Compound & Space group & Case & Functional & Remark & Result \\
\hline
titanium monofluoride (TiF) & R-3m & (0001) biaxial strain, ε$_{∥}$ = +2%, ε$_{⊥}$ = 0 & rVV10 & - & wavenumber of the lowest-lying optical phonon at the Brillouin zone centre (negative if imaginary) 143.9 cm-1 \\
TaPd2 & Immm & -2.25% uniaxial strain along [001], other dimensions held & r²SCAN & - & wavenumber of the lowest-lying optical phonon at the Brillouin zone centre (negative if imaginary) 122.1 cm-1 \\
SrMgCd$_{5}$ & I-4m2 & - & GGA-PBEsol & - & wavenumber of the lowest-lying optical phonon at the Brillouin zone centre (negative if imaginary) 56.61 cm-1; phonon contribution to the basal-plane electrical resistivity at 300 K 13.49 uOhm cm; 300 K lattice-scattering resistivity along c 10.95 uOhm cm; λ 0.284; electron MFP at 300 K 14.65 nm \\
ScZn$_{2}$BiO$_{6}$ & R3 & - & SevenNet-0 (machine-learned potential) & - & wavenumber of the lowest-lying optical phonon at the Brillouin zone centre (negative if imaginary) 73.32 cm-1 \\
titanium diselenide (TiSe$_{2}$) & P6$_{3}$mc & (0001) biaxial strain, ε$_{∥}$ = +1.6%, ε$_{⊥}$ = 0 & r²SCAN+D3(BJ) & - & wavenumber of the lowest-lying optical phonon at the Brillouin zone centre (negative if imaginary) 20.73 cm-1 \\
C$_{4}$F$_{12}$P$_{2}$ & P-1 & at a pressure of 1 GPa & PET-MAD-S 1.6+D3(BJ) (machine-learned potential) & - & wavenumber of the lowest-lying optical phonon at the Brillouin zone centre (negative if imaginary) 20.59 cm-1 \\
NiZrF$_{6}$ & Fm-3m & (001) biaxial strain, ε$_{∥}$ = +1.5%, ε$_{⊥}$ = 0 & PBE0-1/3 & - & wavenumber of the lowest-lying optical phonon at the Brillouin zone centre (negative if imaginary) 56.66 cm-1 \\
In$_{4}$NAs$_{2}$P & R3m & - & PET-OMAD-S (machine-learned potential) & - & wavenumber of the lowest-lying optical phonon at the Brillouin zone centre (negative if imaginary) 32.09 cm-1 \\
Ag2CdSnSTe3 & Cm & -3% uniaxial strain along [010], other dimensions held & r²SCAN & - & wavenumber of the lowest-lying optical phonon at the Brillouin zone centre (negative if imaginary) 24.49 cm-1 \\
Ba2AlVO6 & Fm-3m & - & N12 & - & wavenumber of the lowest-lying optical phonon at the Brillouin zone centre (negative if imaginary) 147.9 cm-1; ⟨ε$_{∞}$⟩ 6.251; mean long-wavelength refractive index 2.500; signed birefringence (n$_{ε}$ − n$_{ω}$) 0.000 \\
Mg3Hg5S5Te3 & P3m1 & - & PET-OMat-S (machine-learned potential) & - & wavenumber of the lowest-lying optical phonon at the Brillouin zone centre (negative if imaginary) 12.81 cm-1 \\
GaB$_{3}$Sb$_{2}$As$_{2}$ & Cm & - & r²SCAN & doubtful: differences from other cells or methods may come from unequal k-meshes, smearings or other settings & wavenumber of the lowest-lying optical phonon at the Brillouin zone centre (negative if imaginary) 44.58 cm-1 \\
MgHgZn2Te4 & P3m1 & - & PBE0 & - & wavenumber of the lowest-lying optical phonon at the Brillouin zone centre (negative if imaginary) 25.87 cm-1 \\
vanadium dioxide(R) & - & - & r²SCAN & - & wavenumber of the lowest-lying optical phonon at the Brillouin zone centre (negative if imaginary) -291.5 cm-1 \\
RbNa$_{2}$BN$_{2}$ & I4/mmm & - & rev-vdW-DF2 & - & wavenumber of the lowest-lying optical phonon at the Brillouin zone centre (negative if imaginary) 80.98 cm-1 \\
Ca3Al2S6 & R3 & - & PET-OMAD-S (machine-learned potential) & - & wavenumber of the lowest-lying optical phonon at the Brillouin zone centre (negative if imaginary) 51.45 cm-1 \\
BaRu$_{2}$Sn$_{2}$ & I4/mmm & - & HSE & - & wavenumber of the lowest-lying optical phonon at the Brillouin zone centre (negative if imaginary) 75.80 cm-1 \\
Al$_{6}$NP$_{4}$As & P3m1 & - & GGA-PBEsol & - & wavenumber of the lowest-lying optical phonon at the Brillouin zone centre (negative if imaginary) 54.32 cm-1 \\
Cs2AgInCl6 double perovskite & Fm-3m & - & GGA-PBEsol & - & wavenumber of the lowest-lying optical phonon at the Brillouin zone centre (negative if imaginary) 35.93 cm-1 \\
ZrCu2Sn2 & I4/mmm & - & LDA & - & wavenumber of the lowest-lying optical phonon at the Brillouin zone centre (negative if imaginary) 36.45 cm-1 \\
Sn2SiS2Se4 & P3m1 & - & PET-OMAD-S+D3(BJ) (machine-learned potential) & - & wavenumber of the lowest-lying optical phonon at the Brillouin zone centre (negative if imaginary) 28.00 cm-1 \\
HfScCoNi & Amm2 & - & HSE & - & wavenumber of the lowest-lying optical phonon at the Brillouin zone centre (negative if imaginary) 122.9 cm-1 \\
Ag5Sn & R32 & - & HSE & - & wavenumber of the lowest-lying optical phonon at the Brillouin zone centre (negative if imaginary) 65.04 cm-1 \\
Fe$_{2}$Ga & I4/mcm & - & SevenNet-l3i5 (machine-learned potential) & - & wavenumber of the lowest-lying optical phonon at the Brillouin zone centre (negative if imaginary) -76.67 cm-1 \\
ordered Ga$_{0.75}$Al$_{0.25}$Sb & Amm2 & [001] axis strained uniaxially by +2.4% & SOGGA & - & wavenumber of the lowest-lying optical phonon at the Brillouin zone centre (negative if imaginary) 39.67 cm-1 \\
AgAl$_{2}$AsSe$_{2}$ & I-4m2 & - & PET-OMAD-S (machine-learned potential) & - & wavenumber of the lowest-lying optical phonon at the Brillouin zone centre (negative if imaginary) 48.42 cm-1 \\
SrMo2Si2C & P4/mmm & +1.2% shear strain between [100] and [001] & PET-OMAD-S (machine-learned potential) & - & wavenumber of the lowest-lying optical phonon at the Brillouin zone centre (negative if imaginary) 143.9 cm-1 \\
SrMg$_{5}$Te$_{6}$ & C2/m & - & r²SCAN & - & wavenumber of the lowest-lying optical phonon at the Brillouin zone centre (negative if imaginary) 53.21 cm-1 \\
BaPtSn & P-6m2 & - & HSE & - & wavenumber of the lowest-lying optical phonon at the Brillouin zone centre (negative if imaginary) 60.15 cm-1 \\
TiV$_{2}$WN$_{4}$ & P3m1 & - & GGA-PBEsol & - & wavenumber of the lowest-lying optical phonon at the Brillouin zone centre (negative if imaginary) 137.2 cm-1 \\
CsAgSe & P6$_{3}$/mmc & - & PET-MAD-S 1.6 (machine-learned potential) & - & wavenumber of the lowest-lying optical phonon at the Brillouin zone centre (negative if imaginary) 40.08 cm-1 \\
Sn2ZrS2Se4 & P-3m1 & on the lattice of Sn2TiS2Se4 & rVV10 & - & wavenumber of the lowest-lying optical phonon at the Brillouin zone centre (negative if imaginary) 22.33 cm-1 \\